formula, symmetry, case, method, result, measured
IrBO3, R-3c, temperature: 300, r²SCAN, c-axis κ_lat at 300 K from first-principles Boltzmann transport (r²SCAN) 69.03 W/(m K), -
monoclinic ScS2, C2/m, temperature: 300, r²SCAN, c-axis κ_lat at 300 K from first-principles Boltzmann transport (r²SCAN) 9.43 W/(m K), -
hexagonal BaPtO3 (barium platinate), P63cm, temperature: 300, r²SCAN, c-axis κ_lat at 300 K from first-principles Boltzmann transport (r²SCAN) 22.50 W/(m K), -
ZnBe3Se4, P-43m, temperature: 300, r²SCAN, c-axis κ_lat at 300 K from first-principles Boltzmann transport (r²SCAN) 28.09 W/(m K), -
cubic PtSbAs, P213, temperature: 300, r²SCAN, c-axis κ_lat at 300 K from first-principles Boltzmann transport (r²SCAN) 17.99 W/(m K), -
monoclinic AlBO3 (aluminium orthoborate), C2/m, temperature: 300, r²SCAN, c-axis κ_lat at 300 K from first-principles Boltzmann transport (r²SCAN) 54.89 W/(m K), -
orthorhombic Sr2CdSb2, Cmc21, temperature: 300, r2SCAN+rVV10, c-axis κ_lat at 300 K from first-principles Boltzmann transport (r²SCAN) 1.17 W/(m K), -
BeSnP2, P-4m2, temperature: 300, r²SCAN, c-axis κ_lat at 300 K from first-principles Boltzmann transport (r²SCAN) 29.75 W/(m K); r2SCAN gain in phonon thermal conductivity at 300 K with all elements monoisotopic 19.0 %, -
tetragonal IrTaO4, P-421m, temperature: 300, r²SCAN, c-axis κ_lat at 300 K from first-principles Boltzmann transport (r²SCAN) 15.50 W/(m K), -
orthorhombic AlSiCN, Pmn21, temperature: 300, r²SCAN, c-axis κ_lat at 300 K from first-principles Boltzmann transport (r²SCAN) 235.32 W/(m K), -
tetragonal Be6SiO8, I-42m, temperature: 300, r²SCAN, c-axis κ_lat at 300 K from first-principles Boltzmann transport (r²SCAN) 95.69 W/(m K), -
orthorhombic CuMgHg2GaTe5, C2221, temperature: 300, r2SCAN+rVV10, c-axis κ_lat at 300 K from first-principles Boltzmann transport (r²SCAN) 0.94 W/(m K), -
LiBe2BO4, I-42m, temperature: 300, r²SCAN, c-axis κ_lat at 300 K from first-principles Boltzmann transport (r²SCAN) 90.47 W/(m K), -
rhombohedral SnGeTe2, R3m, temperature: 300, r2SCAN+rVV10, c-axis κ_lat at 300 K from first-principles Boltzmann transport (r²SCAN) 1.40 W/(m K), -
2H-carborundum, -, temperature: 300, r²SCAN, c-axis κ_lat at 300 K from first-principles Boltzmann transport (r²SCAN) 428.77 W/(m K), "SiC (6H, P63mc): thermal conductivity = 273 W/(m K) (single crystal, along c, 300 K, semi-insulating)"
rhombohedral Na4Sn2Sb2IBr, R3m, temperature: 300, r2SCAN+rVV10, c-axis κ_lat at 300 K from first-principles Boltzmann transport (r²SCAN) 0.58 W/(m K), -
Ga2Rh4O9, P-3c1, temperature: 300, r²SCAN, c-axis κ_lat at 300 K from first-principles Boltzmann transport (r²SCAN) 21.96 W/(m K), -
triclinic Bi7TaO16, P-1, temperature: 300, r²SCAN, c-axis κ_lat at 300 K from first-principles Boltzmann transport (r²SCAN) 3.77 W/(m K), -
monoclinic SrLaAlO4 (lanthanum strontium aluminate), P21/c, temperature: 300, r²SCAN, c-axis κ_lat at 300 K from first-principles Boltzmann transport (r²SCAN) 2.29 W/(m K), "SrLaAlO4 (I4/mmm): thermal conductivity = 6.1 W/(m K) (single crystal, Yb-doped laser crystal)"
wurtzite zinc monoxide, -, temperature: 300, r²SCAN, c-axis κ_lat at 300 K from first-principles Boltzmann transport (r²SCAN) 53.01 W/(m K); phonon thermal conductivity divided by linear expansion coefficient at 300 K from r2SCAN 11.63 MW/m, "thermal conductivity = 54 W/(m K) (single crystal, along c, 300 K)"
cubic Mg3HgPo4, P-43m, temperature: 300, r2SCAN+rVV10, c-axis κ_lat at 300 K from first-principles Boltzmann transport (r²SCAN) 0.80 W/(m K), -
Mg2ZnSbAs, P3m1, temperature: 300, r²SCAN, c-axis κ_lat at 300 K from first-principles Boltzmann transport (r²SCAN) 1.11 W/(m K), -
Ge4SiTe5, R3m, temperature: 300, r2SCAN+rVV10, c-axis κ_lat at 300 K from first-principles Boltzmann transport (r²SCAN) 1.54 W/(m K), -
rhombohedral AlSi4C4N, R3m, "temperature: 300, grain: 20", r2SCAN+rVV10, c-axis κ_lat at 300 K from first-principles Boltzmann transport (r²SCAN) 204.17 W/(m K), -